First-principles data

DFT-PBEsol predicts that GaAlLi2C2 [#115] (remark: doubtful) has a mean separation ⟨d⟩ between gallium and its 4 closest neighbors of 2.148 angstrom.

DFT-PBEsol predicts that In3AlGaN5 [Cm] has a mean separation ⟨d⟩ between gallium and its 4 closest neighbors of 1.971 angstrom and a mean separation ⟨d⟩ between aluminum and its 4 closest neighbors of 1.924 angstrom.

DFT-PBEsol gives AlGaIn2O6 [#8] a mean separation ⟨d⟩ between gallium and its 4 closest neighbors of 1.850 angstrom and a mean separation ⟨d⟩ between indium and its 4 closest neighbors of 2.148 angstrom.

DFT-PBEsol predicts that Ga2Al2PAs2Sb [#8] has a mean separation ⟨d⟩ between gallium and its 4 closest neighbors of 2.465 angstrom and a mean separation ⟨d⟩ between aluminum and its 4 closest neighbors of 2.505 angstrom.

DFT-PBE predicts that In2AlGaP3As [Pm] has a mean separation ⟨d⟩ between gallium and its 4 closest neighbors of 2.453 angstrom and a mean separation ⟨d⟩ between aluminum and its 4 closest neighbors of 2.440 angstrom.

DFT-PBE gives Ga3Cs4BSe12 [#1] a mean separation ⟨d⟩ between gallium and its 4 closest neighbors of 2.448 angstrom.

DFT-PBE gives InGaTe2 [I222] a mean separation ⟨d⟩ between gallium and its 4 closest neighbors of 3.077 angstrom.

DFT (LDA) gives In3Ga3Al2Sb8 [Cm] a mean separation ⟨d⟩ between gallium and its 4 closest neighbors of 2.654 angstrom and a mean separation ⟨d⟩ between indium and its 4 closest neighbors of 2.767 angstrom.

DFT-r2SCAN predicts that Sc3Ga3In2N8 [#6] has a mean separation ⟨d⟩ between gallium and its 4 closest neighbors of 1.995 angstrom.

DFT-PBEsol predicts that Ga3InAs2Sb2 [#6] has a mean separation ⟨d⟩ between gallium and its 4 closest neighbors of 2.564 angstrom.

DFT-PBE gives GaInN2 [#6] a mean separation ⟨d⟩ between gallium and its 4 closest neighbors of 2.015 angstrom.